Calculated properties

Pb4Hf3TeO13 in R3m by hybrid DFT (HSE06) → theoretical smallest direct band-gap energy E_g,dir 3.22 eV, theoretical E_gap with SO coupling 2.36 eV
FeCrTeO6 in P42nm, (110) facet by DFT (r2SCAN) → E_vac − E_VBM 6.8 eV
ZrZn2Ga in P4/mmm by DFT (r2SCAN) → net magnetic moment μ 0.0 μB per atom
wolframite InTaO4 in P2/c by r2SCAN with independent particles and HSE06's gap → Abbe number (ν_d) 36.0, spread in the absorption edge across light polarizations 0.12 eV, high-frequency dielectric constant ε_∞ in the independent-particle approximation 4.23, photovoltaic efficiency limit for an absorber thickness of 500 nm 0.0 %, α at λ = 589 nm 0.00 per μm